cubic ZrN in No. 225, in tension along [111], other stresses relaxed
functional: r2SCAN
remark: past the first instability in r2SCAN
d(Zr–N) of the most stretched bond at tensile strain ε = 35%: 2.532 Å
d(Zr–N) of the most stretched bond at tensile strain ε = 37.5%: 2.556 Å
d(Zr–N) of the most stretched bond at tensile strain ε = 40%: 2.581 Å
d(Zr–N) of the most stretched bond at tensile strain ε = 42.5%: 2.603 Å
d(Zr–N) of the most stretched bond at tensile strain ε = 45%: 2.627 Å
d(Zr–N) of the most stretched bond at tensile strain ε = 47.5%: 2.648 Å